Relaxed structures from a DFT study of an adatom of Al on the S face on free-standing monolayer MoSSe (Janus 2H)

They can include metastable forms and reference structures, such as a clean host or a free molecule. Learned potentials proposed many of the starting structures, and made any amorphous part.

A slab (AlMo36S36Se36, charge -2, net moment 3 μB), relaxed in HSE06:
109
Lattice="19.289 0 0 -9.6445 16.7047 0 0 0 19" pbc="T T F"
Se 16.034 1.879 7.032
Se 3.24 1.838 7.076
Se 6.437 1.849 7.078
Se 9.644 1.852 7.068
Se 12.847 1.856 7.077
Se -1.607 4.644 7.105
Se 1.602 4.63 7.111
Se 4.822 4.635 7.084
Se 8.035 4.639 7.07
Se 11.249 4.642 7.067
Se 14.46 4.65 7.077
Se -3.212 7.426 7.073
Se 0.002 7.425 7.076
Se 3.215 7.418 7.081
Se 6.429 7.424 7.076
Se 9.645 7.426 7.07
Se 12.862 7.427 7.067
Se -4.817 10.21 7.07
Se -1.605 10.209 7.07
Se 1.61 10.207 7.073
Se 4.828 10.212 7.081
Se 8.042 10.211 7.084
Se 11.261 10.206 7.078
Se -6.432 12.998 7.095
Se -3.214 12.992 7.074
Se 0.001 12.99 7.07
Se 3.216 12.99 7.076
Se 6.436 13.002 7.111
Se 9.672 12.98 7.076
Se -8.064 15.792 7.138
Se -4.828 15.775 7.095
Se -1.607 15.771 7.07
Se 1.608 15.774 7.073
Se 4.819 15.775 7.105
Se -0.014 1.884 7.167
Se 8.006 15.775 7.167
Mo 9.644 5.569 8.749
Mo 3.24 0.015 8.79
Mo 12.836 0.003 8.763
Mo 19.284 0.003 8.825
Mo 15.997 0.132 8.797
Mo 1.729 2.769 8.804
Mo 4.842 2.771 8.77
Mo 8.045 2.781 8.751
Mo 11.239 2.788 8.75
Mo 14.451 2.794 8.765
Mo 17.529 2.785 8.797
Mo -0.003 5.602 8.778
Mo 3.226 5.572 8.769
Mo 6.435 5.567 8.755
Mo 12.85 5.577 8.75
Mo 16.059 5.587 8.763
Mo 8.041 8.348 8.755
Mo 11.259 8.347 8.751
Mo -4.821 8.357 8.751
Mo -1.602 8.361 8.754
Mo 1.602 8.358 8.757
Mo 4.824 8.351 8.758
Mo -6.416 11.128 8.759
Mo -3.21 11.137 8.752
Mo 0 11.137 8.751
Mo 3.207 11.138 8.758
Mo 6.432 11.125 8.77
Mo 9.666 11.126 8.77
Mo 8.111 13.823 8.804
Mo -4.808 13.913 8.768
Mo -1.605 13.916 8.752
Mo 1.603 13.911 8.754
Mo 4.792 13.905 8.778
Mo 11.251 13.891 8.79
Mo -3.201 16.697 8.759
Mo -0.004 16.701 8.751
S 3.287 1.844 10.335
S 6.456 1.849 10.274
S -0.023 1.935 10.29
S 9.644 1.853 10.265
S 12.832 1.865 10.269
S 4.838 4.64 10.273
S 8.042 4.638 10.264
S 11.247 4.643 10.263
S -1.626 4.674 10.279
S 1.616 4.661 10.282
S 14.446 4.66 10.269
S -3.216 7.441 10.27
S -0.001 7.45 10.281
S 3.215 7.432 10.273
S 6.433 7.422 10.267
S 9.649 7.421 10.264
S 12.862 7.426 10.265
S -4.81 10.205 10.27
S -1.605 10.213 10.268
S 1.603 10.211 10.271
S 4.816 10.204 10.273
S 8.045 10.195 10.273
S 11.272 10.189 10.274
S 9.691 12.936 10.335
S -6.407 12.973 10.283
S -3.2 12.984 10.272
S -0.003 12.989 10.268
S 3.192 12.981 10.282
S 6.416 12.974 10.283
S -8.007 15.759 10.316
S -4.794 15.767 10.283
S -1.598 15.768 10.27
S 1.593 15.769 10.27
S 4.784 15.776 10.279
S 7.957 15.757 10.29
S 15.987 1.907 10.375
Al 19.178 0.064 11.968

A slab (AlMo36S36Se36, charge -2, net moment 1 μB), relaxed in HSE06:
109
Lattice="19.289 0 0 -9.6445 16.7047 0 0 0 19" pbc="T T F"
Se 16.024 1.877 7.033
Se 3.249 1.836 7.072
Se 6.439 1.85 7.079
Se 9.642 1.853 7.069
Se 12.842 1.857 7.079
Se -1.608 4.64 7.112
Se 1.6 4.626 7.117
Se 4.821 4.636 7.087
Se 8.034 4.64 7.072
Se 11.247 4.643 7.069
Se 14.458 4.652 7.079
Se -3.213 7.425 7.075
Se 0.002 7.427 7.077
Se 3.214 7.418 7.083
Se 6.428 7.427 7.078
Se 9.644 7.429 7.072
Se 12.861 7.428 7.07
Se -4.817 10.211 7.072
Se -1.606 10.209 7.071
Se 1.61 10.207 7.076
Se 4.827 10.214 7.083
Se 8.041 10.215 7.086
Se 11.261 10.207 7.079
Se -6.43 12.998 7.095
Se -3.214 12.992 7.075
Se -0.001 12.989 7.071
Se 3.213 12.99 7.078
Se 6.433 13.007 7.113
Se 9.674 12.982 7.077
Se -8.062 15.794 7.14
Se -4.825 15.774 7.095
Se -1.607 15.771 7.071
Se 1.604 15.773 7.074
Se 4.811 15.774 7.104
Se -0.013 1.888 7.171
Se 8.004 15.779 7.172
Mo -0.004 0.01 8.826
Mo 3.25 0.02 8.792
Mo 12.83 0.002 8.765
Mo 15.979 0.131 8.798
Mo 1.741 2.754 8.806
Mo 4.846 2.771 8.771
Mo 8.045 2.781 8.754
Mo 11.236 2.788 8.752
Mo 14.444 2.795 8.767
Mo 17.52 2.772 8.799
Mo -0.005 5.61 8.783
Mo 3.226 5.573 8.772
Mo 6.434 5.568 8.757
Mo 9.642 5.571 8.751
Mo 12.848 5.579 8.753
Mo 16.056 5.588 8.766
Mo 11.258 8.349 8.753
Mo -4.821 8.358 8.753
Mo -1.605 8.363 8.757
Mo 1.604 8.359 8.76
Mo 4.822 8.353 8.76
Mo 8.04 8.351 8.757
Mo -6.416 11.129 8.761
Mo -3.21 11.137 8.754
Mo -0.002 11.137 8.754
Mo 3.206 11.139 8.76
Mo 6.431 11.128 8.772
Mo 9.666 11.128 8.771
Mo 8.113 13.823 8.806
Mo -4.808 13.911 8.769
Mo -1.605 13.915 8.754
Mo 1.599 13.911 8.756
Mo 4.785 13.91 8.78
Mo 11.255 13.89 8.79
Mo -3.2 16.696 8.761
Mo -0.006 16.701 8.753
S 3.297 1.842 10.342
S 6.458 1.848 10.276
S -0.02 1.941 10.288
S 9.643 1.853 10.268
S 12.827 1.865 10.272
S 4.838 4.641 10.276
S 8.041 4.64 10.267
S 11.244 4.645 10.265
S -1.629 4.67 10.28
S 1.617 4.656 10.282
S 14.443 4.661 10.272
S -3.217 7.441 10.273
S 3.215 7.432 10.276
S 6.432 7.425 10.269
S 9.648 7.423 10.267
S 12.861 7.428 10.267
S -0.002 7.455 10.287
S -4.81 10.205 10.272
S -1.607 10.214 10.271
S 1.602 10.212 10.274
S 4.815 10.206 10.276
S 8.045 10.198 10.276
S 11.271 10.191 10.276
S 9.694 12.938 10.336
S -6.405 12.973 10.286
S -3.2 12.984 10.275
S -0.005 12.988 10.271
S 3.189 12.982 10.284
S 6.414 12.979 10.284
S -8.006 15.762 10.315
S -4.79 15.765 10.286
S -1.599 15.767 10.272
S 1.588 15.769 10.273
S 4.774 15.775 10.285
S 7.956 15.761 10.289
S 15.977 1.904 10.378
Al 19.18 0.063 11.967

A slab (AlMo36S36Se36, charge +2, net moment 1 μB), relaxed in HSE06:
109
Lattice="19.289 0 0 -9.6445 16.7047 0 0 0 19" pbc="T T F"
Se 0.001 1.859 7.242
Se 3.217 1.857 7.208
Se 6.429 1.858 7.176
Se 9.645 1.858 7.162
Se 12.861 1.858 7.176
Se 16.073 1.857 7.208
Se -1.611 4.629 7.2
Se 1.612 4.629 7.2
Se 4.824 4.638 7.176
Se 8.038 4.641 7.16
Se 11.252 4.641 7.16
Se 14.466 4.638 7.176
Se -3.216 7.421 7.168
Se 0.001 7.414 7.175
Se 3.217 7.421 7.168
Se 6.432 7.423 7.162
Se 9.645 7.424 7.16
Se 12.858 7.423 7.162
Se -4.825 10.209 7.168
Se -1.609 10.208 7.165
Se 1.61 10.207 7.165
Se 4.826 10.209 7.168
Se 8.04 10.208 7.176
Se 11.25 10.208 7.176
Se -6.441 12.995 7.2
Se -3.223 12.998 7.175
Se 0.001 12.995 7.165
Se 3.224 12.998 7.175
Se 6.442 12.995 7.2
Se 9.645 12.991 7.208
Se -8.034 15.775 7.242
Se -4.829 15.786 7.2
Se -1.609 15.78 7.168
Se 1.61 15.78 7.168
Se 4.831 15.786 7.2
Se 8.035 15.775 7.242
Mo 9.645 0.004 8.85
Mo 9.645 5.568 8.844
Mo 4.826 8.351 8.85
Mo 14.464 8.351 8.85
Mo 0.001 11.137 8.848
Mo 0.001 0 8.906
Mo 3.234 0.021 8.909
Mo 6.44 0.004 8.865
Mo 12.851 0.004 8.865
Mo 16.056 0.021 8.909
Mo 1.635 2.79 8.909
Mo 4.837 2.792 8.876
Mo 8.042 2.788 8.85
Mo 11.248 2.788 8.85
Mo 14.454 2.792 8.876
Mo 17.655 2.79 8.909
Mo 0.001 5.566 8.875
Mo 3.224 5.574 8.865
Mo 6.436 5.57 8.85
Mo 12.854 5.57 8.85
Mo 16.067 5.574 8.865
Mo 8.039 8.346 8.85
Mo 11.251 8.346 8.85
Mo -1.609 8.352 8.852
Mo 1.61 8.352 8.852
Mo -3.216 11.135 8.852
Mo 3.217 11.135 8.852
Mo 6.429 11.126 8.865
Mo 9.645 11.121 8.876
Mo 12.861 11.126 8.865
Mo -4.824 13.922 8.875
Mo -1.606 13.923 8.852
Mo 1.608 13.923 8.852
Mo 4.825 13.922 8.875
Mo 8.046 13.894 8.909
Mo 11.244 13.894 8.909
S 0.001 1.898 10.437
S 3.259 1.881 10.414
S 6.454 1.863 10.38
S 9.645 1.86 10.367
S 12.836 1.863 10.38
S 16.032 1.881 10.414
S 8.044 4.644 10.365
S 11.246 4.644 10.365
S -1.624 4.671 10.395
S 1.625 4.671 10.395
S 4.841 4.657 10.38
S 14.449 4.657 10.38
S -3.22 7.435 10.372
S 0.001 7.435 10.375
S 3.221 7.435 10.372
S 6.434 7.423 10.367
S 9.645 7.417 10.365
S 12.857 7.423 10.367
S -4.815 10.198 10.372
S -1.605 10.209 10.366
S 1.607 10.209 10.366
S 4.817 10.198 10.372
S 8.032 10.184 10.38
S 11.258 10.184 10.38
S 9.645 12.943 10.414
S -6.41 12.963 10.395
S -3.205 12.988 10.375
S 0.001 12.991 10.366
S 3.207 12.988 10.375
S 6.412 12.963 10.395
S -8 15.756 10.437
S -4.786 15.776 10.395
S -1.595 15.777 10.372
S 1.596 15.777 10.372
S 4.788 15.776 10.395
S 8.001 15.756 10.437
Al 0.001 0 11.84

A slab (AlMo36S36Se36, charge +1), relaxed in HSE06:
109
Lattice="19.289 0 0 -9.6445 16.7047 0 0 0 19" pbc="T T F"
Se 9.645 1.856 6.948
Se 8.038 4.64 6.946
Se 11.252 4.64 6.946
Se 6.43 7.424 6.948
Se 9.645 7.424 6.946
Se 12.859 7.424 6.948
Se 0 1.849 7.002
Se 3.216 1.856 6.973
Se 6.43 1.857 6.955
Se 12.86 1.857 6.955
Se 16.074 1.856 6.973
Se -1.609 4.632 6.969
Se 1.61 4.632 6.969
Se 4.823 4.639 6.955
Se 14.466 4.639 6.955
Se -3.215 7.422 6.952
Se 0 7.418 6.957
Se 3.215 7.422 6.952
Se -4.824 10.209 6.952
Se -1.608 10.208 6.951
Se 1.609 10.208 6.951
Se 4.824 10.209 6.952
Se 8.038 10.208 6.955
Se 11.251 10.208 6.955
Se -6.437 12.995 6.969
Se -3.22 12.996 6.957
Se 0 12.994 6.951
Se 3.221 12.996 6.957
Se 6.438 12.995 6.969
Se 9.645 12.992 6.973
Se -8.043 15.78 7.002
Se -4.828 15.782 6.969
Se -1.609 15.778 6.952
Se 1.609 15.778 6.952
Se 4.828 15.782 6.969
Se 8.044 15.78 7.002
Mo 6.434 0.002 8.642
Mo 9.645 0.002 8.633
Mo 12.855 0.002 8.642
Mo 4.831 2.789 8.646
Mo 8.04 2.786 8.633
Mo 11.249 2.786 8.633
Mo 14.458 2.789 8.646
Mo 0 5.565 8.648
Mo 3.22 5.571 8.642
Mo 6.433 5.569 8.633
Mo 9.645 5.568 8.629
Mo 12.856 5.569 8.633
Mo 16.07 5.571 8.642
Mo 8.038 8.349 8.633
Mo 11.252 8.349 8.633
Mo -1.608 8.351 8.635
Mo 1.609 8.351 8.635
Mo 4.824 8.351 8.633
Mo 14.465 8.351 8.633
Mo -3.216 11.136 8.636
Mo 0 11.136 8.633
Mo 3.216 11.136 8.635
Mo 6.43 11.131 8.642
Mo 9.645 11.126 8.646
Mo 12.86 11.131 8.642
Mo -4.825 13.922 8.648
Mo -1.607 13.922 8.636
Mo 1.608 13.922 8.636
Mo 4.825 13.922 8.648
Mo 0 0 8.688
Mo 3.227 0.014 8.665
Mo 16.063 0.014 8.665
Mo 1.626 2.787 8.665
Mo 17.664 2.787 8.665
Mo 8.044 13.903 8.665
Mo 11.246 13.903 8.665
S 9.645 1.858 10.149
S 8.041 4.642 10.148
S 11.248 4.642 10.148
S 6.432 7.423 10.149
S 9.645 7.42 10.148
S 12.857 7.423 10.149
S 0 1.887 10.193
S 3.243 1.872 10.179
S 6.443 1.861 10.156
S 12.846 1.861 10.157
S 16.047 1.872 10.179
S 4.833 4.649 10.156
S 14.456 4.649 10.157
S -1.617 4.656 10.166
S 1.617 4.656 10.166
S -3.218 7.429 10.153
S 0 7.428 10.154
S 3.218 7.429 10.153
S -4.819 10.203 10.153
S -1.607 10.209 10.15
S 1.607 10.209 10.15
S 4.82 10.203 10.153
S 8.035 10.194 10.157
S 11.254 10.194 10.157
S -6.421 12.976 10.166
S -3.211 12.99 10.154
S 0 12.992 10.15
S 3.211 12.99 10.154
S 6.421 12.976 10.166
S 9.645 12.96 10.179
S -8.01 15.761 10.193
S -4.804 15.777 10.166
S -1.601 15.777 10.153
S 1.602 15.777 10.153
S 4.804 15.777 10.166
S 8.011 15.761 10.193
Al 0 0 12.054

A slab (AlMo36S36Se36, charge -1), relaxed in HSE06:
109
Lattice="19.289 0 0 -9.6445 16.7047 0 0 0 19" pbc="T T F"
Se 6.428 1.857 7.035
Se 9.642 1.858 7.023
Se 12.856 1.857 7.034
Se 4.82 4.643 7.035
Se 8.034 4.642 7.021
Se 11.249 4.641 7.021
Se 14.464 4.643 7.033
Se -3.217 7.425 7.027
Se -0.002 7.42 7.034
Se 3.211 7.426 7.027
Se 6.428 7.425 7.023
Se 9.642 7.426 7.021
Se 12.856 7.425 7.023
Se -4.824 10.211 7.027
Se -1.61 10.209 7.024
Se 1.606 10.209 7.025
Se 4.819 10.211 7.028
Se 8.033 10.209 7.034
Se 11.25 10.209 7.035
Se -3.222 12.997 7.034
Se -0.003 12.995 7.025
Se 3.217 12.997 7.034
Se -1.611 15.778 7.028
Se 1.605 15.777 7.027
Se -0.001 1.848 7.101
Se 3.215 1.86 7.057
Se 16.069 1.859 7.056
Se -1.612 4.632 7.053
Se 1.608 4.633 7.052
Se -6.441 12.996 7.053
Se 6.436 12.996 7.054
Se 9.642 12.99 7.056
Se -8.047 15.781 7.103
Se -4.832 15.785 7.054
Se 4.826 15.784 7.052
Se 8.042 15.783 7.102
Mo 3.236 0.028 8.749
Mo 6.439 0 8.715
Mo 9.642 0.003 8.707
Mo 12.845 0 8.715
Mo 16.046 0.026 8.747
Mo 1.639 2.796 8.748
Mo 4.831 2.792 8.725
Mo 8.04 2.789 8.704
Mo 11.244 2.789 8.703
Mo 14.453 2.792 8.723
Mo 17.646 2.793 8.747
Mo -3.222 5.58 8.714
Mo -0.002 5.575 8.726
Mo 3.217 5.581 8.716
Mo 6.433 5.573 8.704
Mo 9.642 5.57 8.702
Mo 12.851 5.572 8.703
Mo 8.035 8.347 8.704
Mo 11.249 8.347 8.703
Mo -1.611 8.356 8.706
Mo 1.606 8.357 8.706
Mo 4.821 8.353 8.707
Mo 14.463 8.353 8.706
Mo -6.425 11.128 8.715
Mo -3.215 11.136 8.706
Mo -0.002 11.138 8.705
Mo 3.21 11.136 8.706
Mo 6.42 11.128 8.715
Mo 9.641 11.125 8.725
Mo -4.821 13.918 8.727
Mo -1.607 13.921 8.707
Mo 1.602 13.921 8.706
Mo 4.815 13.92 8.727
Mo 8.044 13.889 8.748
Mo 11.241 13.886 8.747
Mo 19.286 0.002 8.791
S 6.448 1.86 10.225
S 9.642 1.862 10.216
S 12.837 1.861 10.223
S 8.037 4.644 10.215
S 11.246 4.643 10.215
S -1.625 4.665 10.236
S 1.62 4.666 10.239
S 4.832 4.658 10.224
S 14.452 4.658 10.223
S -3.218 7.434 10.221
S -0.003 7.44 10.222
S 3.213 7.436 10.222
S 6.431 7.424 10.216
S 9.642 7.422 10.215
S 12.853 7.423 10.216
S -4.816 10.204 10.221
S -1.61 10.21 10.217
S 1.604 10.21 10.218
S 4.812 10.204 10.222
S 8.026 10.191 10.224
S 11.257 10.191 10.224
S -6.419 12.968 10.239
S -3.205 12.986 10.223
S -0.002 12.993 10.218
S 3.2 12.987 10.223
S 6.414 12.969 10.237
S -4.797 15.779 10.238
S -1.601 15.774 10.222
S 1.596 15.774 10.221
S 4.791 15.78 10.238
S -0.002 1.913 10.267
S 3.246 1.878 10.259
S 16.037 1.877 10.257
S 9.642 12.954 10.259
S -7.993 15.75 10.267
S 7.986 15.752 10.267
Al 19.284 -0.001 11.98

A slab (AlMo36S36Se36, charge -1, net moment 2 μB), relaxed in HSE06:
109
Lattice="19.289 0 0 -9.6445 16.7047 0 0 0 19" pbc="T T F"
Se 6.426 1.854 7.038
Se 9.644 1.856 7.029
Se 12.86 1.861 7.037
Se 16.066 1.894 7.027
Se -1.607 4.644 7.047
Se 4.819 4.637 7.038
Se 8.035 4.639 7.026
Se 11.252 4.641 7.024
Se 14.465 4.655 7.03
Se -3.21 7.431 7.023
Se 0.004 7.423 7.032
Se 3.215 7.422 7.031
Se 6.43 7.423 7.029
Se 9.646 7.423 7.024
Se 12.864 7.427 7.02
Se -4.814 10.21 7.023
Se -1.603 10.211 7.024
Se 1.61 10.208 7.028
Se 4.827 10.21 7.035
Se 8.042 10.205 7.037
Se 11.264 10.199 7.03
Se -6.427 12.991 7.048
Se -3.214 12.996 7.032
Se 0.002 12.995 7.028
Se 3.216 12.993 7.034
Se 9.672 12.966 7.028
Se -1.609 15.778 7.032
Se 1.612 15.78 7.035
Se -0.013 1.84 7.093
Se 3.208 1.852 7.059
Se 1.606 4.628 7.052
Se 6.432 12.994 7.064
Se -8.058 15.773 7.094
Se -4.834 15.782 7.053
Se 4.827 15.778 7.064
Se 8.007 15.759 7.125
Mo 3.227 0.015 8.749
Mo 6.435 -0.001 8.72
Mo 9.642 0.002 8.712
Mo 12.846 0.009 8.724
Mo 1.626 2.788 8.748
Mo 4.827 2.787 8.727
Mo 8.039 2.785 8.71
Mo 11.248 2.791 8.709
Mo 14.462 2.814 8.723
Mo 17.642 2.809 8.743
Mo -3.218 5.59 8.713
Mo 0 5.579 8.725
Mo 3.216 5.573 8.72
Mo 6.432 5.568 8.71
Mo 9.645 5.568 8.705
Mo 12.856 5.58 8.705
Mo 4.822 8.348 8.712
Mo 8.041 8.344 8.709
Mo 11.26 8.343 8.705
Mo -4.817 8.355 8.704
Mo -1.605 8.358 8.707
Mo 1.608 8.355 8.711
Mo -6.413 11.123 8.713
Mo -3.209 11.136 8.707
Mo 0 11.137 8.708
Mo 3.208 11.136 8.713
Mo 6.431 11.119 8.724
Mo 9.667 11.116 8.723
Mo -4.813 13.915 8.725
Mo -1.605 13.92 8.711
Mo 1.604 13.914 8.713
Mo 4.797 13.904 8.735
Mo 11.252 13.873 8.743
Mo -0.002 0.001 8.781
Mo 16.013 0.123 8.758
Mo 8.11 13.804 8.758
S 6.442 1.857 10.231
S 9.645 1.86 10.223
S 12.848 1.873 10.228
S 4.83 4.65 10.231
S 8.04 4.642 10.222
S 11.251 4.647 10.22
S -1.62 4.676 10.239
S 1.614 4.66 10.242
S 14.456 4.672 10.228
S -3.213 7.44 10.225
S 0 7.439 10.228
S 3.215 7.43 10.228
S 6.433 7.422 10.223
S 9.65 7.419 10.22
S 12.864 7.427 10.221
S -4.808 10.202 10.225
S -1.604 10.21 10.223
S 1.604 10.208 10.225
S 4.815 10.2 10.228
S 8.045 10.189 10.228
S 11.274 10.183 10.228
S -6.406 12.964 10.239
S -3.202 12.985 10.228
S -0.002 12.99 10.225
S 3.195 12.98 10.238
S 6.415 12.964 10.24
S 7.968 15.736 10.245
S -4.803 15.772 10.242
S -1.602 15.774 10.228
S 1.598 15.775 10.228
S 4.793 15.777 10.239
S -0.017 1.9 10.269
S 3.237 1.869 10.259
S 16.038 1.933 10.29
S 9.691 12.922 10.29
S -8.009 15.74 10.268
Al 9.543 16.645 11.98

A slab (AlMo36S36Se36, net moment 1 μB), relaxed in HSE06:
109
Lattice="19.289 0 0 -9.6445 16.7047 0 0 0 19" pbc="T T F"
Se 3.205 1.85 7.027
Se 6.423 1.854 7.006
Se 9.643 1.856 6.999
Se 12.859 1.862 7.006
Se 16.068 1.892 6.998
Se -1.608 4.641 7.015
Se 1.605 4.625 7.019
Se 4.818 4.635 7.006
Se 8.034 4.638 6.997
Se 11.25 4.641 6.994
Se 14.464 4.652 7
Se -3.212 7.428 6.995
Se 0.002 7.42 7.002
Se 3.214 7.419 7.002
Se 6.429 7.422 6.999
Se 9.645 7.422 6.994
Se 12.862 7.426 6.991
Se -4.818 10.209 6.995
Se -1.605 10.21 6.995
Se 1.61 10.208 6.999
Se 4.827 10.208 7.005
Se 8.043 10.204 7.006
Se 11.261 10.2 7
Se -6.43 12.992 7.016
Se -3.218 12.997 7.002
Se 0 12.995 7
Se 3.219 12.995 7.006
Se 6.434 12.991 7.03
Se 9.671 12.97 6.999
Se -4.836 15.781 7.019
Se -1.612 15.779 7.002
Se 1.611 15.781 7.005
Se 4.825 15.78 7.031
Se -0.013 1.836 7.056
Se -8.061 15.775 7.056
Se 8.004 15.757 7.087
Mo 3.217 0.007 8.717
Mo 6.428 0.001 8.691
Mo 9.64 0.002 8.683
Mo 12.848 0.012 8.695
Mo 16.023 0.112 8.727
Mo 1.615 2.782 8.716
Mo 4.825 2.785 8.696
Mo 8.035 2.784 8.682
Mo 11.248 2.791 8.681
Mo 14.461 2.813 8.694
Mo 17.655 2.801 8.713
Mo -3.219 5.583 8.685
Mo -0.001 5.571 8.694
Mo 3.215 5.566 8.69
Mo 6.429 5.566 8.682
Mo 9.643 5.567 8.677
Mo 12.856 5.578 8.678
Mo 4.821 8.347 8.682
Mo 8.041 8.344 8.681
Mo 11.259 8.344 8.678
Mo -4.819 8.354 8.677
Mo -1.607 8.355 8.679
Mo 1.607 8.351 8.682
Mo -6.42 11.125 8.686
Mo -3.213 11.136 8.68
Mo -0.001 11.136 8.679
Mo 3.21 11.135 8.685
Mo 6.435 11.119 8.695
Mo 9.666 11.117 8.694
Mo 8.105 13.819 8.727
Mo -4.821 13.919 8.695
Mo -1.609 13.921 8.683
Mo 1.604 13.917 8.685
Mo 4.806 13.909 8.705
Mo 11.253 13.89 8.713
Mo 9.635 16.7 8.743
S -0.016 1.885 10.243
S 3.233 1.867 10.228
S 6.437 1.858 10.205
S 9.643 1.859 10.196
S 12.848 1.874 10.203
S 4.828 4.645 10.205
S 8.039 4.641 10.195
S 11.249 4.647 10.194
S -1.617 4.669 10.212
S 1.611 4.653 10.214
S 14.455 4.668 10.203
S -3.216 7.436 10.198
S -0.001 7.432 10.201
S 3.215 7.426 10.2
S 6.431 7.421 10.196
S 9.649 7.418 10.194
S 12.863 7.427 10.195
S -4.812 10.202 10.198
S -1.606 10.209 10.195
S 1.603 10.206 10.198
S 4.818 10.199 10.201
S 8.046 10.189 10.203
S 11.27 10.184 10.203
S -6.411 12.97 10.212
S -3.209 12.988 10.201
S -0.004 12.99 10.198
S 3.2 12.984 10.209
S 6.418 12.965 10.213
S -8.021 15.749 10.243
S 7.976 15.741 10.221
S -4.81 15.773 10.215
S -1.606 15.776 10.201
S 1.597 15.777 10.201
S 4.795 15.78 10.213
S 16.041 1.929 10.259
S 9.689 12.928 10.258
Al 9.536 16.643 12.009

A slab (AlMo36S36Se36, charge -2, net moment 1 μB), relaxed in HSE06:
109
Lattice="19.289 0 0 -9.6445 16.7047 0 0 0 19" pbc="T T F"
Se 9.657 12.943 7.032
Se -0.001 1.833 7.137
Se 3.209 1.893 7.074
Se 6.422 1.859 7.083
Se 9.644 1.857 7.076
Se 12.866 1.861 7.086
Se 16.077 1.9 7.073
Se -1.602 4.644 7.094
Se 1.604 4.643 7.093
Se 8.035 4.641 7.069
Se 11.255 4.641 7.07
Se 4.82 4.653 7.076
Se 14.47 4.655 7.078
Se -3.208 7.431 7.069
Se 0.002 7.43 7.073
Se 3.213 7.433 7.069
Se 6.427 7.429 7.067
Se 9.646 7.422 7.067
Se 12.866 7.427 7.066
Se -4.814 10.209 7.07
Se -1.602 10.213 7.068
Se 1.609 10.214 7.069
Se 4.823 10.215 7.073
Se 8.034 10.2 7.077
Se 11.262 10.195 7.076
Se -6.417 12.983 7.099
Se -3.21 12.995 7.074
Se 0.002 12.999 7.073
Se 3.213 12.997 7.076
Se 6.434 12.999 7.113
Se -4.84 15.776 7.111
Se -1.615 15.782 7.08
Se 1.615 15.784 7.082
Se 4.841 15.782 7.118
Se -8.023 15.75 7.17
Se 8.019 15.756 7.171
Mo 9.644 5.568 8.748
Mo 8.035 8.341 8.75
Mo 11.258 8.339 8.75
Mo -0.004 0.005 8.826
Mo 6.435 0.008 8.768
Mo 9.644 0.003 8.757
Mo 12.851 0.011 8.772
Mo 3.257 0.122 8.803
Mo 16.037 0.136 8.806
Mo 1.632 2.809 8.789
Mo 4.819 2.812 8.768
Mo 8.037 2.791 8.754
Mo 11.251 2.791 8.755
Mo 14.468 2.815 8.771
Mo 17.65 2.812 8.791
Mo -3.213 5.59 8.76
Mo 0.002 5.59 8.768
Mo 3.216 5.589 8.759
Mo 6.431 5.579 8.75
Mo 12.859 5.58 8.752
Mo -4.814 8.352 8.75
Mo -1.602 8.361 8.752
Mo 1.606 8.361 8.752
Mo 4.818 8.356 8.75
Mo -6.412 11.112 8.762
Mo -3.2 11.137 8.753
Mo 0.003 11.139 8.751
Mo 3.207 11.138 8.755
Mo 6.424 11.116 8.764
Mo 9.65 11.114 8.765
Mo 8.137 13.791 8.799
Mo 11.198 13.771 8.796
Mo -4.796 13.893 8.777
Mo -1.604 13.916 8.757
Mo 1.604 13.918 8.759
Mo 4.789 13.899 8.783
S 0 1.9 10.318
S 3.238 1.932 10.335
S 6.434 1.87 10.272
S 9.643 1.862 10.267
S 12.852 1.873 10.275
S 16.048 1.94 10.342
S 8.037 4.647 10.264
S 11.251 4.648 10.265
S -1.611 4.68 10.286
S 1.614 4.677 10.285
S 4.83 4.67 10.273
S 14.46 4.673 10.275
S -3.209 7.441 10.271
S 0.003 7.446 10.273
S 3.214 7.441 10.27
S 6.427 7.428 10.264
S 9.646 7.419 10.262
S 12.865 7.428 10.266
S -4.802 10.198 10.27
S -1.599 10.211 10.268
S 1.604 10.211 10.269
S 4.812 10.203 10.272
S 8.033 10.181 10.27
S 11.264 10.178 10.269
S -6.398 12.95 10.286
S -3.191 12.979 10.281
S 0 12.991 10.271
S 3.19 12.979 10.287
S 6.419 12.964 10.278
S -7.982 15.717 10.286
S 7.979 15.723 10.286
S -4.806 15.773 10.279
S -1.603 15.776 10.273
S 1.6 15.777 10.275
S 4.806 15.781 10.282
S 9.66 12.887 10.377
Al 9.649 16.581 11.968
